Computed values

When HfCl4 adsorbed on a full inhibitor layer of octylphosphonic acid (bound by OctPO3H2 + OH* → PC8H17O3* + H* + H2O; 5.0 per nm²) on amorphous HfO$_2$ surface with an OH density of 6.7 nm⁻² (A = 1.19 nm² per cell) is calculated with r2SCAN+rVV10 (remark: not checked against measurements; one patch of a glass that a learned potential made; the reference layer relaxed to a lower form), the adsorption energy for molecular (undissociated) adsorption, negative if favorable is -0.37 eV.